Computed values

With binary-encounter-Bethe (BEB) theory on G0W0 levels//ωB97X-D3(BJ), we obtain for gaseous CoCl2(NMe3) (name: dichloro(trimethylamine)cobalt) (remark: not checked against measurements) a total electron-impact ionization cross section at 10 eV of 0.0119 Å², a total electron-impact ionization cross section at 12 eV of 0.673 Å², a total electron-impact ionization cross section at 15 eV of 2.74 Å², a total electron-impact ionization cross section at 20 eV of 6.97 Å², a total electron-impact ionization cross section at 30 eV of 13.4 Å² and a total electron-impact ionization cross section at 50 eV of 19.1 Å².
Calculations on SiMe3Cl adsorbed on a free monolayer of MoSe2 (coverage 0.66 per nm², intact) with r2SCAN+rVV10 yield a deformation energy of the surface of 0.00 eV, a deformation energy of the adsorbate of 0.00 eV, an interaction energy of the deformed adsorbate and surface of -0.37 eV and a nonlocal dispersion term of the adsorption energy of -0.29 eV.
Calculations on Mn on Si's site in 3C-SiC (space group F-43m) (net spin 3 μB at charge 0 and 4 μB at charge -1) with DD-r2SCAN (remark: from an extrapolated curve; such barriers missed their lab check, and real ones can be far lower) yield a classical capture barrier from the configuration-coordinate curves (electron capture at charge 0) of 0.16 eV and a classical capture barrier from the configuration-coordinate curves (hole capture at charge -1) of 1.83 eV.
Calculations on vanadium at the Ga position in gallium antimonide-I (in its lowest form at each charge) with hybrid DFT (HSE06) (remark: not checked against measurements) yield a change in formation energy at a hydrostatic volume change of -1.5% (charge 0) of 17 meV, a change in formation energy at a hydrostatic volume change of +1.5% (charge 0) of -16 meV, a change in formation energy at -2% biaxial strain in the (001) plane in the most favourable orientation (charge 0) of 11 meV, a change in formation energy at +2% biaxial strain in the (001) plane in the most favourable orientation (charge 0) of -34 meV, a change in formation energy at -1% strain under uniaxial stress along [110] in the most favourable orientation (charge 0) of 4 meV and a change in formation energy at +1% strain under uniaxial stress along [110] in the most favourable orientation (charge 0) of -8 meV.
With harmonic transition-state theory on rev-vdW-DF2, we obtain for the reaction SiHCl₃* → SiCl₃* + H* on Co/Si-terminated CoSi(100) precovered with 1.9 (Cp) per nm² (1.56 nm² cell) (remark: this method missed its lab check on clean surfaces' barriers; any barrier to entering the layer is left out; may be too fast, as any rise to the separated fragments isn't counted) a log10 of the reaction probability per collision from the gas (300 °C, if the layer doesn't block it) of -1.2.
With r2SCAN on HSE06 geometries, we obtain for Se on Si's site next to interstitial H in diamond cubic Si (space group Fd-3m) (charge 0, spin 1/2, about C3v symmetry, nucleus: Si with 3 Si at 2.34 to 2.35 Å and 1 Se at 2.45 Å, with the most spin, mean of 3 alike) (remark: the cell is far too small for this state) a net spin on the atom (in its Voronoi cell) of 0.083 electrons.
Calculations on a Ga atom (neighbours O at 1.82, 1.82, 1.87 and 1.87 Å; nearest metal Ga at 2.88 Å; 3.35 Å from the defect) at interstitial H (charge +1; as a hydroxyl; nearest metals Ga at 2.5 Å, Ga at 2.6 Å, In at 2.7 Å, Ga at 3.2 Å and Ga at 3.4 Å) in amorphous In-Ga oxide (In:Ga = 1:5) with HSE06 on r2SCAN geometries (remark: such values missed their lab check; a learned potential made the glass; includes a lasting rearrangement of the glass) yield a quadrupole coupling C_Q of ⁷¹Ga of -21.4 MHz and a field-gradient asymmetry η of 0.72.
With rev-vdW-DF2, we obtain for an ordered monolayer of the carboxylic acid C13H26O2 (R-COOH → RCOO* + H*, R = dodecyl, H* on a surface anion) on bare hex-La₂O₃(0001) (remark: not checked against measurements; a small difference, which magnifies errors; at one density or more, includes a rearrangement of the surface) a reaction energy per added molecule (on going from 2.99 to 3.74 per nm², negative if favourable) of -3.3 eV and a reaction energy per added molecule (on going from 3.74 to 4.99 per nm², negative if favourable) of -1.3 eV.
Calculations on the recoil ejection of SiCl2 from the surface of a-SiO₂ with free OH (reconstructed) + 4.1 HCl nm⁻² (kick along the outward normal to the group SiCl2 as a whole, which has 2 Si-O bonds to the surface and whose Si lies 1.29 Å below the highest atom, 1.45 nm² cell at 0 K) with PBEsol on r2SCAN geometries (remark: not checked against measurements; a learned potential made the glass) yield a frozen-atom removal energy (to take neutral SiCl2 far away with every atom frozen) of 10.13 eV.
With LAK on r2SCAN geometries, we obtain for an O atom (neighbours Ga at 1.87 Å (which has 5 O), Zn at 1.91 Å (5 O), In at 2.15 Å (4 O); 2.62 Å from the defect) at an O vacancy holding one H (charge 0; as H on metal; the missing O was bonded to 2 In and 1 Ga; nearest metals Ga at 2.0 Å, In at 2.1 Å, In at 2.2 Å, In at 3.2 Å and Zn at 3.3 Å) in In-Ga-Zn oxide (amorphous, 1:2:1 metal atomic ratio) (remark: not checked against measurements; a learned potential made the glass; it may ionize in a larger cell; this form is never the stable one in HSE06) an isotropic ¹⁷O hyperfine coupling of -24.8 MHz, a principal ¹⁷O hyperfine value (smallest in size) of -20.1 MHz, a principal ¹⁷O hyperfine value (middle in size) of -20.3 MHz and a principal ¹⁷O hyperfine value (largest in size) of -34.1 MHz.
Calculations on interstitial Ni in InAlP2 (space group P-4m2) with DD-RSH-CAM (remark: a lower state may be missing; this method missed its lab check on levels) yield an emission width at 300 K (electron capture at charge +2) of 0.25 eV.
Calculations on inward diffusion of O at the Al/Co-terminated CoAl(110) surface (the most weakly bound atom of an adsorbed layer of 4.4 O atoms/nm² (3 per cell), with the others left on the surface, from its most stable site on the surface to that up to 2.15 Å deep) with rev-vdW-DF2 (remark: not checked against measurements; a lower route may have been missed; the saddle leads to a state with another adatom moved) yield an overall barrier (without zero-point energy) of 2.19 eV, a zero-point correction to the barrier of -0.02 eV and a rate prefactor (300 °C) of 7.4e+12 s⁻¹.
With PBEsol on HSE06 geometries, we obtain for the La-N pair (La_{Zr}–N_{O}) in monoclinic zirconia (space group P2₁/c, no. 14) (charge +1, spin 1/2, on the O site with 3 Zr at a mean 2.09 Å, about C1 symmetry, nucleus: Zr with 7 O at 2.06 to 2.33 Å, 3.22 Å from the atom with the most spin) a quadrupole coupling eQVzz/h of ⁹¹Zr of -49.9 MHz and a net spin on the atom (in its Voronoi cell) of 0.009 electrons.
Calculations on oxygen vacancy (V_O) in the vicinity of the HfO₂/GaAs(110) interface (0.0 Å into the GaAs from interface 1, the upper (110) face of GaAs against HfO2, at a site bonded to 1 Ga + 1 Hf) with DFT (r2SCAN) (remark: one site in one model; the same calculation in HSE06 missed its lab check) yield an effective correlation energy U (charge +1) of -0.09 eV, an effective correlation energy U (charge 0) of 1.26 eV and an effective correlation energy U (charge -1) of 0.06 eV.
With rev-vdW-DF2, we obtain for an ordered monolayer of the carboxylic acid C12H22O2 (R-COOH → RCOO* + H*, R = undec-10-enyl, H* on a surface anion) on bare monoclinic HfO2(001) (2.53 molecules per nm², 2 per cell) (remark: this kind of calculation missed its lab check; includes a rearrangement of the surface) a monolayer thickness (from the uncoated surface's top atom to the molecules', not counting H) of 8.2 Å.
Calculations on a short-circuited Pt(001)/KNbO₃(001)/Pt(001) capacitor with a tetragonal P4mm film (16 cation planes thick, ending in NbO2 below and KO above, fcc Pt strained to fit the film, abrupt single-domain model, polarized toward the top interface) with PBEsol on r2SCAN+rVV10 geometries (remark: the same calculation in HSE06 missed its lab check; a band edge is near the Fermi level in r2SCAN+rVV10, so carriers may spill into the film) yield an electron barrier (interface that the polarization points away from) of -0.06 eV, an electron barrier (interface that the polarization points toward) of -0.10 eV, a hole barrier (interface that the polarization points away from) of 1.61 eV and a hole barrier (interface that the polarization points toward) of 1.65 eV.
With ωB97M-V/SMD//B3LYP-D4, we obtain for Sn–O bond cleavage in Sn(OH)₃-OSn(OH)₃ (a cluster model of SnO₂) by HF₂⁻ in aqueous solution (4 further explicit waters, etchant at 1 mol/L, a path on which the metal first binds the new group) (remark: this method missed its lab check; includes the metal's uptake of water; the metal may hold too few waters; forms with a further bridge, which can be much lower, were left out) an electronic energy of the reactant complex relative to the separated reactants of -185.9 kJ/mol, an electronic energy of the first transition state relative to the separated reactants (Sn-F forms and H transfer) of -146.7 kJ/mol, an electronic energy of the first intermediate relative to the separated reactants (with the bond whole and a new group other than water on the metal) of -212.4 kJ/mol, an electronic energy of the second transition state relative to the separated reactants (Sn-F forms and H transfer) of -179.1 kJ/mol, an electronic energy of the second intermediate relative to the separated reactants (with the bond whole and a new group other than water on the metal) of -243.8 kJ/mol and an electronic energy of the third transition state relative to the separated reactants (Sn-O breaks) of -189.6 kJ/mol.
With RPBE, we obtain for hydrogen impurity at the CSL Σ5 (210)[001] symmetric tilt boundary in fcc silver (one solute atom per 0.75 nm²) (remark: only its sign in r2SCAN was checked against measurements) a Rice-Wang change in the work of separation per solute atom (negative if embrittling) (solute left where the cleavage finds it) of -0.30 eV.
Calculations on a Zn atom (bonded to 4 O; 2.22 Å from the defect) at an O vacancy (charge +2; the missing O was bonded to 2 Ga and 1 Zn; nearest metals Zn at 2.2 Å, Ga at 2.4 Å, Ga at 2.9 Å, Zn at 3.3 Å and Ga at 3.3 Å) in amorphous Ga-Zn oxide (Ga:Zn = 5:1) with HSE06 on r2SCAN geometries (remark: such values missed their lab check; a learned potential made the glass; includes a lasting rearrangement of the glass) yield a quadrupole coupling C_Q of ⁶⁷Zn of 17.7 MHz.
Calculations on a Ga atom (bonded to 5 O; to 4 O without the defect; 3.88 Å from the defect) at interstitial H (charge -1; as H on metal; nearest metals Ga at 1.5 Å, Zn at 2.1 Å, Ga at 2.7 Å, Zn at 2.9 Å and Ga at 3.1 Å) in amorphous Ga-Zn-O with Ga:Zn = 1:1 with LAK on r2SCAN geometries (remark: such values missed their lab check; a learned potential made the glass; usually not the lowest form at this charge; includes a lasting rearrangement of the glass) yield a quadrupole coupling C_Q of ⁷¹Ga of -11.7 MHz.
With rev-vdW-DF2, we obtain for the reaction RhCp(CO)2* → RhCp(CO)* + CO* on Rh(211) precovered with 7.9 NH per nm² (1.78 nm² cell) (remark: the barrier may be too high, as the path starts above the reactants' lowest state) a Rh-C distance in the transition state (breaking bond) of 2.51 Å, a magnitude of the transition state's imaginary frequency (rigid slab) of 185 cm-1, a net Bader charge on the adsorbate in the transition state of -0.67 e and a zero-point correction to the forward barrier of -0.01 eV.
Calculations on a surface O atom (bonded to H and Zn, and to Ga of the adsorbate; donating an H bond to O; level with the adsorbate-free surface's top heavy atom) beside the adsorbed product of the step O-H* + GaMe3 → O-GaMe2* + CH4 on hydroxylated wurtzite ZnO(10-10), with 3.0 terminal OH, 3.0 bridging OH and 3.0 H2O per nm² (coverage 0.75 per nm²) with r2SCAN on r2SCAN+rVV10 geometries (remark: the product may have lower forms) yield a Bader charge of O (ground state) of -1.32 e and a Bader charge of O (with the core hole, counting its charge) of -1.04 e.
With PBE0-D3(BJ)/SMD//B3LYP-D4 with 12 explicit outer waters, we obtain for the aqueous half-reaction [Ru(NH3)5(H2O)2]⁴⁺ + e⁻ ⇌ [Ru(NH3)5(H2O)]³⁺ + H2O (remark: the method's mean absolute error on like measurements is 0.19 V) a standard reduction potential vs SHE of 2.00 V.
Calculations on a C atom (bonded to 3 H and C; C-C 1.51 Å) of intact adsorbed Hf(NEtMe)4 on (0001) face of ruthenium with 25% of its hcp hollows filled by oxygen in a 2×2 superstructure (coverage 0.57 per nm²) with PBEsol ΔSCF on r2SCAN+rVV10 geometries (remark: not checked against measurements) yield a core-level C 1s binding-energy shift (relative to C bonded to 3 H and C in gaseous Hf(NEtMe)4, after adding the adsorbate-free surface's work function) of -0.28 eV.